DFT results

At the r2SCAN with HSE06 band edges level, a PdSn₄ contact to GaN (0001) (remark: this method failed its lab check) shows an n-type Schottky barrier height of 1.01 eV and a p-type Schottky barrier height of 2.14 eV.
According to r2SCAN+rVV10 with HSE06 band edges, rhombohedral RbDyS₂ (101̄4) with a hexagonal C (0001) overlayer (remark: this method failed a lab check: a barrier's change between two metals on one substrate; 4f levels left out) has an n-type Schottky barrier height of 2.57 eV and a p-type Schottky barrier height of 0.57 eV.
According to r2SCAN+rVV10 with HSE06 band edges, P213 RhSi(100) on P-43m Cu3TaS4(100) (remark: this method failed a lab check: a barrier's change between two metals on one substrate) has an n-type Schottky barrier height of 1.17 eV and a p-type Schottky barrier height of 1.67 eV.
Experiment gives Ni on ZnO a Schottky barrier for electrons of 0.613 eV (film, I-V characteristics). According to r2SCAN with HSE06 band edges, a Ni contact to ZnO (0001̄) (remark: this method failed its lab check) has an n-type Schottky barrier height of -0.11 eV and a p-type Schottky barrier height of 2.61 eV.
According to r2SCAN with HSE06 band edges, a Tl contact to Cd₂SeTe (110) (remark: this method failed a lab check: a barrier's change between two contacts on one III–V crystal; this method failed a lab check: a barrier's change between two nitrides or other such compounds on Si or Ge) has an n-type Schottky barrier height of -0.02 eV and a p-type Schottky barrier height of 1.12 eV.
According to HSE06 hybrid DFT, C_Ge at the TiGe₂(010)/Ge(001) interface (1.24×10¹⁴ per cm²) (remark: another sort of site lies lower; an idealized interface; the same calculation in r2SCAN failed its lab check) has an electron injection barrier at the contact of 0.53 eV and a p-type SBH of 0.22 eV.
At the r2SCAN with HSE06 band edges level, a MoB contact to CdSe (0001) (remark: this method failed its lab check) shows an n-type Schottky barrier height of -0.44 eV and a p-type Schottky barrier height of 1.86 eV.
At the r2SCAN with HSE06 band edges level, a NbTe₂ contact to O-terminated diamond (001) (remark: this method failed its lab check) shows an n-type Schottky barrier height of 2.06 eV and a p-type Schottky barrier height of 3.23 eV.
At the r2SCAN meta-GGA level, As_Si at the NiSi(010)/Si(001) interface (1.69×10¹⁴ per cm²) (remark: a nearly equal site gives another shift; an idealized interface; this method failed its lab check) shows an electron injection barrier at the contact of 0.34 eV and a p-type SBH of 0.44 eV.
At the r2SCAN+rVV10 with HSE06 band edges level, P-6m2 WN(10-10) on I-4 InPS4(100) (remark: this method failed a lab check: a barrier's change between two metals on one substrate) shows an n-type Schottky barrier height of 1.23 eV and a p-type Schottky barrier height of 2.24 eV.
According to r2SCAN with HSE06 band edges, TiNi3 on F-terminated diamond(111) (remark: this method failed its lab check) has an n-type Schottky barrier height of 1.35 eV and a p-type Schottky barrier height of 3.95 eV.
According to r2SCAN+rVV10 with HSE06 band edges, orthorhombic BeSiN₂ (100) with a hexagonal La (0001) overlayer (remark: this method failed a lab check: a barrier's change between two metals on one substrate) has an n-type Schottky barrier height of 3.00 eV and a p-type Schottky barrier height of 3.50 eV.